| compound | space group | theory | elastic stiffness coefficient c$_{44}$ [GPa] | Poisson's ratio (Voigt–Reuss–Hill average) |
|---|---|---|---|---|
| RuNbCN | R3m | DFT (PBEsol) | 23.29 | 0.374 |